First-principles data

## hydroxylated m-HfO2(-111) (2.3 terminal OH, 2.3 bridging OH and 2.3 H2O per nm²), reaction O-H* + Ta(NMe2)5 → O-Ta(NMe2)4* + HNMe2 (first ligand exchange), periodic surface cell, 1.31 nm²
r2SCAN+rVV10 results
length of the newly formed Ta-O bond in the product: 2.18 Å